Computed values

[hybrid DFT (HSE06)] regular Si-N bond at the nitrogen-treated SiO2/4H-SiC interface, polar faces, 1.6 Å into the amorphous SiO2 from interface 1, the Si face, (0001), of 4H-SiC against nitrided SiO2, total charge 0, reaction: Si-N + H2 → Si-H + H-N (remark: one path at one site in one model; may include a change elsewhere in the stack; not checked against measurements): initial-state energy, EIS, with the lone neutral site and H2 in the gas phase as the energy zero = 0.05 eV, apparent activation energy relative to the separated neutral site and gas-phase H2 = 2.29 eV, EFS − E(site⁰) − E(H2, gas) = 0.89 eV
[DFT (PBEsol)] hafnium(III) nitride (space group Fm-3m), random substitution of hafnium by tantalum, 12.0 per 100 lattice sites, or 24% of the Hf sites: electronic density of states at the Fermi energy, N(EF) = 0.31 states/(eV atom)
[DFT (r2SCAN)] monoclinic zirconium(IV) oxide (space group P2_1/c), native O interstitial, net spin 0 μB at charge 0 and 1 μB at charge -1 (remark: a lower electronic state was found; one charge is never the lowest (negative U); one vibration describes it poorly; from an extrapolated curve; such values missed their lab check): HR factor, q = -1, starting at the q = 0 geometry = 110
[r2SCAN+rVV10] Hf0.5Zr0.5O2:(Sc,Mo) in the polar Pca2₁ phase, on 12.5% and 6.25% of cation sites respectively, stress-free, one quasi-random Hf13Zr13Sc4Mo2O64 cell: mean atomic charge of Sc from Bader analysis = 2.13 e, mean atomic charge of Hf from Bader analysis = 2.73 e, mean atomic charge of Zr from Bader analysis = 2.68 e, mean atomic charge of Mo from Bader analysis = 2.84 e, mean atomic charge of O from Bader analysis = -1.32 e
[ωB97M-V//ωB97X-D3(BJ)] product complex for the gas-phase ligand-exchange reaction HfF4 + SiCl(CH3)3 → HfClF3 + SiF(CH3)3, singlet (remark: not checked against measurements): ΔH(298 K) relative to separated reactants = -81.8 kJ/mol
[r2SCAN ΔSCF on r2SCAN+rVV10 geometries] clean m-HfO2(001), N atom (bonded to 2 C and Hf, and to Hf of the surface; N-C 1.47 Å, N-Hf 2.29 Å, N-surface Hf 2.22 Å) of intact adsorbed HfCp(NMe2)3, coverage 0.95 per nm² (remark: not checked against measurements; the surface is metastable, as it has a lower form; partly dissociated, with a bond stretched by over 18%; a bond of the surface opens): core-level N 1s binding-energy shift relative to N bonded to 2 C and Hf in gaseous HfCp(NMe2)3, a mean over 3 such atoms = 0.32 eV, initial-state part of the N 1s shift relative to N bonded to 2 C and Hf in gaseous HfCp(NMe2)3, a mean over 3 such atoms = 1.38 eV, screening contribution to the N 1s binding-energy shift relative to N bonded to 2 C and Hf in cyclopentadienyltris(dimethylamido)hafnium vapour, averaged over 3 such atoms = -1.06 eV
[LAK on r2SCAN geometries] tin-doped c-SrTiO3 (Pm-3m) (Sn on 12.5% of Ti sites, 2.1×10²¹ Sn atoms per cm³), periodic array of neutral dopants, at the undoped r2SCAN lattice, no spin-orbit coupling (remark: the same calculation in HSE06 missed its lab check; forms that distort the whole host were lower): calculated Eg(doped) − Eg(undoped), taken between host-like band edges = 0.118 eV
[PBEsol on rescaled r2SCAN geometries] iridium(IV) oxide (space group P4_2/mnm), P(i) diffusion (remark: not checked against measurements; reaching this path from the most stable site may cost more): classical migration barrier in the [001] direction (no zero-point correction) = 1.53 eV, energy barrier for [001] diffusion with zero-point vibrational energy from r2SCAN = 1.45 eV
[transition-state theory on RPBE//r2SCAN+rVV10] α-cristobalite SiO2(101) with 4.9 single silanols per nm², reaction O-BCl2* + H2O2 → O-BCl(OOH)* + HCl (co-reactant's ligand exchange; following O-H* + BCl3 → O-BCl2* + HCl; the grafted B is bonded to one O of the surface), 1.63 nm² cell (remark: r2SCAN+rVV10 missed its lab check on barriers): log10 of the gas-surface reaction rate per available site (s⁻¹) at a reactant partial pressure of 1 Torr and 100 °C = -2.4, log10 of the gas-surface reaction rate per available site (s⁻¹) at a reactant partial pressure of 1 Torr and 200 °C = -2.0, log10 of the gas-surface reaction rate per available site (s⁻¹) at a reactant partial pressure of 1 Torr and 300 °C = -1.7, log10 of the gas-surface reaction rate per available site (s⁻¹) at a reactant partial pressure of 1 Torr and 400 °C = -1.5
[ωB97M-V/SMD//B3LYP-D4] the aqueous oxidation of the Si-Si bond of SiH(OH)-SiH2 in the ring SiH(OH)(SiH2)5 (a cluster model of amorphous silicon) by peracetic acid, 3 further explicit waters, etchant at 1 mol/L, multistep oxidation (remark: this method missed its lab check; in ωB97M-V/SMD it lies below a neighboring minimum, so is no barrier from that side): ΔG‡(TS1) relative to separated reactants (Si–O formation + 2 H transfers, 25 °C) = 62.7 kJ/mol
[HISS] 4H-carborundum, B substituting for C adjacent to a missing C atom, on the quasi-cubic site of C and the quasi-cubic site of C, net spin 0 μB at charge +1 and 1 μB at charge 0 (remark: such values missed their lab check): vertical luminescence energy for conduction-band electron capture, initial defect charge +1 = 0.75 eV, vertical defect-to-conduction-band transition energy, initial charge 0 = 2.10 eV, Eem^vert (h⁺ capture, initial q = 0) = 1.58 eV, vertical excitation energy from the VBM to the defect level, initial charge state +1 = 2.93 eV
[r2SCAN+rVV10] bare Ir(111), Cl atom (bonded to W) of intact adsorbed WOCl4, coverage 0.98 per nm² (remark: partly dissociated, with a bond stretched by over 18%; at best metastable, as a reacted form is lower): r(Cl-W) = 2.29 Å, height relative to the topmost heavy atom of the surface before adsorption = 4.5 Å
[BEEF-vdW + harmonic transition-state theory on rescaled rev-vdW-DF2 geometries and vibrations] H migration at Mo(100) (toward the bulk), the most weakly bound atom of an adsorbed layer of 15.1 H atoms/nm² (12 per cell), with the others left on the surface, from its most stable site on the surface to that up to 2.15 Å deep, no tunneling (remark: not checked against measurements): decadic logarithm of the 200 °C rate coefficient in s⁻¹ = 0.6, decadic logarithm of the 300 °C rate coefficient in s⁻¹ = 2.8, decadic logarithm of the 400 °C rate coefficient in s⁻¹ = 4.3
[r2SCAN on HSE06 geometries] rutile TiO2 (space group P42/mnm), Ir on Ti's site, charge 0, spin 1/2, about C2h symmetry, nucleus: O with 2 Ti at 1.91 to 1.95 Å and 1 Ir at 2.02 Å, 2.02 Å from the atom with the most spin, mean of 2 alike (remark: in a test radical the isotropic part was over 25% off the all-electron value): ¹⁷O Fermi contact term = -1.43 MHz, axial component of the ¹⁷O hyperfine tensor, (A∥ − A_iso)/2 = -1.59 MHz
[HSE06 on HSE06+D3(BJ) geometries] amorphous HfO2 on monolayer WSe2, O atom (bonded to 3 Hf at 2.04 to 2.16 Å; 3.1 Å from the defect's centre; 6.1 Å into the amorphous HfO2 from the other interface) at an O vacancy (charge 0; 6.4 Å into the amorphous HfO2 from the interface) in a stack (remark: one small model of the interface): IAO partial charge on O in the ground state = -0.75 e
[HSE06 on r2SCAN geometries] a-InGaO (In:Ga = 1:2), O atom (bonded to 3 Ga; 2.89 Å from the defect) at an O vacancy (charge +2; the missing O was bonded to 3 Ga; nearest metals Ga at 2.1 Å, Ga at 2.4 Å, Ga at 2.5 Å, In at 3.2 Å and Ga at 3.3 Å) (remark: such values missed their lab check; a learned potential made the glass): C_Q (e²qQ/h) of ¹⁷O = 6.32 MHz
[LAK on r2SCAN geometries] In-Ga-Zn oxide (amorphous, 2:1:3 metal atomic ratio), O atom (bonded to 1 In and 3 Zn; 2.72 Å from the defect) at an O vacancy holding two H (charge +2; as one H on metal and a hydroxyl; the missing O was bonded to 4 In; nearest metals In at 2.2 Å, In at 2.2 Å, In at 2.5 Å, Zn at 3.0 Å and In at 3.1 Å) (remark: such values missed their lab check; a learned potential made the glass; includes a lasting rearrangement of the glass): C_Q (e²qQ/h) of ¹⁷O = -1.81 MHz
[B3LYP-D4/C-PCM] the aqueous cleavage of the Ga-N bond of GaCl2(H2O)-NHGa(OH)2(H2O) (a cluster model of GaN) by F⁻, 3 further explicit waters, etchant at 1 mol/L, a path on which the metal first binds the new group (remark: this method missed its lab check; the metal has fewer neighbors than in many solids, so may react far more easily than its film; the metal may hold too few waters; ωB97M-V's barriers on metals are below measured ones; forms with a further bridge, which can be much lower, were left out): G(top) − G(bottom) at 25 °C for the two points that set the ωB97M-V barrier = 58.6 kJ/mol
[HSE06 ΔSCF] (001) silicon with Hf0.5Zr0.5O2 over an interlayer of SiO2, O atom (bonded to 1 H at 0.97 Å, 1 Si at 1.68 Å and 1 Zr at 2.36 Å; bonded to the added H; 0.3 Å into the amorphous Hf0.5Zr0.5O2 from the SiO2/Hf0.5Zr0.5O2 interface nearest the channel's lower face) at interstitial H (charge +1; 1.0 Å into the amorphous Hf0.5Zr0.5O2 from the SiO2/Hf0.5Zr0.5O2 interface nearest the channel's lower face) in a stack (remark: atoms' shifts narrowly missed their lab check; one small model of the interface): O 1s chemical shift relative to the same atom in the absence of the defect = 3.26 eV
[r2SCAN on HSE06 geometries] α-Al2O3 (space group R-3c), Ca on Al's site next to Ca on Al's site, charge -1, spin 1/2, about C1 symmetry, nucleus: O with 4 Al at 1.85 to 1.97 Å, 4.96 Å from the atom with the most spin (remark: in a test radical the isotropic part was over 25% off the all-electron value): ¹⁷O Fermi contact term = -4.01 MHz, axial component of the ¹⁷O hyperfine tensor, (A∥ − A_iso)/2 = -3.69 MHz
[PBEsol ΔSCF on r2SCAN+rVV10 geometries] amorphous Si2N2O surface with NH2, OH and NH densities of 1.7, 3.4 and 3.4 nm⁻², respectively, Hf atom (bonded to 4 I, and to O of the surface) of intact adsorbed HfI4, coverage 0.85 per nm² (remark: not checked against measurements; one small patch, and a learned potential made the glass; the surface is metastable, as it has a lower form; a bond of the surface opens; less sure for a transition metal in a compound): Hf 4f7/2 XPS peak shift in binding energy, referenced to Hf with 4 bonded I neighbours in HfI4 vapour = -2.22 eV
[DFT-LDA] bilayer of GaSe-type Ga2SSe (S-Ga-Ga-Se from the bottom) on HfS2 in AbC AccA stacking, sites lettered from the bottom, anions in capitals, strained to a common lattice (remark: not checked against measurements): interlayer spacing d (between the facing atomic planes) = 2.911 Å, potential step (top vacuum minus bottom vacuum) = 243.8 mV, frequency of the shearing vibration between rigid layers = 16.0 cm⁻¹, rigid-layer LBM frequency = 31.8 cm⁻¹
[rev-vdW-DF2] MoBr on the Mo/Si-terminated (110) surface of tetragonal MoSi2 (remark: this method missed its lab check): formation energy relative to Mo(s), HBr(g) and H2(g) = -0.35 eV
[r2SCAN with a full core hole] low-density a-InGaZnO4 (ρ = 5.24 g/cm³), O atom (neighbours Zn at 1.92 Å (which has 4 O), In at 2.07 Å (4 O), In at 2.12 Å (4 O); 1.87 Å from the defect) at an O vacancy (charge +2; the missing O was bonded to 1 In, 1 Ga and 1 Zn; nearest metals Zn at 1.8 Å, In at 2.3 Å, Ga at 2.5 Å, Ga at 3.5 Å and In at 4.0 Å) (remark: such values missed their lab check; a learned potential made the glass; includes a lasting rearrangement of the glass): O K-edge absorption onset shift relative to the same atom without the defect = 0.80 eV, O K-edge NEXAFS centroid shift referenced to the same atom without the defect = -0.34 eV
[r2SCAN+rVV10 on rescaled r2SCAN geometries] AlIr (space group Pm-3m), V_Ir–Ar complex, Ar next to 8 Al and 6 Ir (remark: not checked against measurements; the real crystal is probably full of vacancies, unlike this ideal one; the small cell strains the interstitial, raising its energy): vacancy trapping energy of interstitial argon neglecting zero-point energy (positive when trapping is favorable) = 7.07 eV, energy released when the vacancy captures an interstitial Ar atom (positive if exothermic, with r²SCAN zero-point correction) = 7.09 eV
[r2SCAN on HSE06 geometries] rutile GeO2 (space group P42/mnm), vanadium (V, which isn't a vacancy) on Ge's site, charge 0, spin 1/2, about D2h symmetry, nucleus: Ge with 6 O at 1.87 to 1.91 Å, 3.44 Å from the atom with the most spin, mean of 4 alike (remark: the isotropic part lacks core polarization): ⁷³Ge Fermi contact hyperfine interaction = -0.91 MHz, b(⁷³Ge) (hyperfine tensor with A∥ = a + 2b) = -0.06 MHz
[r2SCAN+rVV10] OH on clean GaP(110), coverage 0.80 per nm², intact: net Bader charge of the adsorbate = -0.64 e, vacuum energy level shift on adsorption = 0.28 eV, adsorbate magnetic moment, Hirshfeld spin analysis, magnitude = 0.00 Bohr magnetons
[PBEsol with a finer k-mesh on r2SCAN+rVV10 geometries] ferroelectric orthorhombic (Pca2_1) ZrO2(111) sandwiched between short-circuited Cr(111) electrodes, 6 cation planes thick, bcc Cr strained to fit the film, abrupt single-domain model, polarization counted from cubic fluorite (remark: the same calculation in r2SCAN+rVV10 missed its lab check; the electrode is strained by up to 6.5%; an electrode reconstructed; sensitive to spin; includes any change in the interface's bonding): ferroelectric modulation of the electron barrier height (polarisation away from minus towards the electrode) = -0.32 eV
[hybrid DFT (HSE06)] α-germanium, substitutional Sn dopant adjacent to a H interstitial defect, at the measured lattice, charge 0, spin 1/2, about C3v symmetry, nucleus: Sn with 4 Ge at 2.60 to 2.84 Å, part of the defect and with the most spin (remark: this charge is never the stable one; sensitive to the k-mesh): net unpaired spin inside the atomic Voronoi polyhedron = 0.270 electrons, site-projected net spin of s character (PAW sphere) = 0.049 electrons, atomic p spin population ρp (PAW sphere) = 0.146 electrons
[CCSD(T)//ωB97X-D3(BJ)] reaction of Sn(CH3)3Cl with HCl to form Sn(CH3)2Cl2 and CH4 in the gas phase (remark: the same calculation in ωB97M-V missed its lab check on activation energies; its basis overbinds saddles with such heavy atoms, so the barrier is probably too low): ΔH‡ (298 K, singlet path, vs. separated reactants) = 88.2 kJ/mol
[r2SCAN molecular dynamics] surface obtained by adding 29.0 H atoms per nm² to bare Al(111), recoil ejection of Al from the surface, kick along the outward normal to the Al atom, which has 6 Al-H and 1 Al-Al bonds to the surface and lies 1.93 Å below the highest atom, 0.83 nm² cell at 0 K, one trajectory after a recoil of 6.317 eV: polar emission angle of AlH3 on clearing the surface = 23 °, in-plane translational energy of AlH3 on leaving the surface = 0.02 eV, KE_rot + KE_vib of AlH3 as it clears the surface = 0.26 eV, slab kinetic energy as AlH3 clears the surface = 1.25 eV, maximum slab-atom displacement d_max as the AlH3 clears the surface = 1.95 Å
[RPBE ΔSCF on r2SCAN+rVV10 geometries] bare (001) surface of C54-TiSi2, surface Ti atom (bonded to 8 Si, and to Cl and Sn of the adsorbate; level with the adsorbate-free surface's top heavy atom; one of 2 alike) beside reacted SnCl4 (split into Cl2Sn (on Si and Ti) and 2 × Cl (on Ti)), coverage 0.64 per nm² (remark: its lab check passed, but had no case like this; the thin slab distorts; the surface is metastable, as it has a lower form; other products may be lower): Ti 2p3/2 core-level shift with respect to the substrate line = 0.73 eV